First-principles data

Calculations on monoclinic ZnMg5O6 in C2/m with LAK yield a calculated largest Eg near the Fermi energy of 4.497 eV and a calculated energy of the lowest unoccupied state relative to the highest occupied state of 4.497 eV.

With rev-vdW-DF2, we obtain for an atomically thin sheet of orthorhombic GaCrS2Br2 in Pmm2 (number of layers: 2) a nearest-neighbor distance averaged over all atoms of 2.453 Å, a vertical height h between the lowest and highest atoms of 13.69 Å and an average layer-to-layer distance of 8.011 Å.